Computed values

a (100)-oriented BaMgGa3 surface in I-4m2 (film thickness 9.0 Å) was studied in HISS, where its calculated electronic band gap equals 0.00 eV.

Within HSE06 hybrid DFT, the (010) surface of SrTeO4 in P2/c (18.1 Å film) is found to have a calculated electronic band gap of 3.85 eV.

Within r²SCAN+rVV10, Co8Ni3 in C2/m is found to have a calculated electronic band gap of 0.00 eV.

Within HSE06 hybrid DFT, Hf6In2S in Fm-3m is found to have a calculated electronic band gap of 0.21 eV.

Within DFT (PBEsol), HoCo2Si2 in I4/mmm is found to have a calculated electronic band gap of 0.00 eV.

Within r2SCAN meta-GGA, Cs2PdNiH6 in P-3m1 is found to have a calculated electronic band gap of 0.38 eV.

Within HSE06 hybrid DFT, NaCN in Pnma is found to have a calculated electronic band gap of 7.49 eV.

Within DFT (PBEsol), a (110)-oriented CoNi5 surface in P4/mmm (film thickness 3.5 Å) is found to have a calculated electronic band gap of 0.00 eV.

a (010)-oriented Pt5Cu7 surface in C2/m (film thickness 12.1 Å) was studied in BEEF-vdW, where its calculated electronic band gap equals 0.00 eV.

Within evGW0@PBEsol, Cd2HgMgTe4 in P1 is found to have a calculated electronic band gap of 1.04 eV.

Within HISS, the (110) surface of Sc2NiGa in P4/mmm (4.5 Å film) is found to have a calculated electronic band gap of 0.00 eV.

Within r²SCAN+D3(BJ), a (10-11)-oriented V2Ru surface in P-3m1 (film thickness 10.7 Å) is found to have a calculated electronic band gap of 0.00 eV.

Ir5Au in P2/m was studied in HSE06 hybrid DFT, where its calculated electronic band gap equals 0.00 eV.

ScRu2Ga2 in P4/mbm was studied in r²SCAN+SOC, where its calculated electronic band gap equals 0.00 eV.

Within HISS, CaS2 in Immm is found to have a calculated electronic band gap of 1.78 eV.

a (11-20)-oriented SrMgZn surface in P-6m2 (film thickness 12.0 Å) was studied in r2SCAN meta-GGA, where its calculated electronic band gap equals 0.00 eV.

a (110)-oriented Cs5AgBr4 surface in I4/mmm (film thickness 7.2 Å) was studied in PBEsol+D3, where its calculated electronic band gap equals 2.36 eV.

Ta5Ga3 in I4/mcm was studied in r2SCAN meta-GGA, where its calculated electronic band gap equals 0.00 eV.

corundum-type Ga2O3 was studied in HSE06 hybrid DFT, where its calculated electronic band gap equals 4.64 eV. In experiments on Ga2O3 (R-3c), the band gap is 5.1 eV (α, corundum).

Within HSE06 hybrid DFT, the (010) surface of Zr2ZnAl in Amm2 (6.7 Å film) is found to have a calculated electronic band gap of 0.00 eV.

Within HSE06 hybrid DFT, a (001)-oriented CsI2Br surface in Pnma (film thickness 14.5 Å) is found to have a calculated electronic band gap of 3.07 eV.

a (10-10)-oriented Ta5Mo surface in P-3m1 (film thickness 15.9 Å) was studied in HSE06 hybrid DFT, where its calculated electronic band gap equals 0.00 eV.

Within DFT (PBEsol), Ir12Co2Ni in I4/m is found to have a calculated electronic band gap of 0.00 eV.

Within HSE06 hybrid DFT, a (10-11)-oriented Mo2Al surface in P-3m1 (film thickness 6.6 Å) is found to have a calculated electronic band gap of 0.00 eV.